Calculated properties

r2SCAN gives Tc7Nb11O52 (P3) (species: H2O) an exothermicity of the H2O uptake reaction of 0.79 eV per molecule and a gravimetric H2O uptake in the first step of 2.5 %.
r2SCAN predicts that Be7Zn3Cu20O40 (I-4m2) (species: H2O) has an exothermicity of the H2O uptake reaction of 0.68 eV per molecule and a gravimetric H2O uptake in the first step of 5.8 %.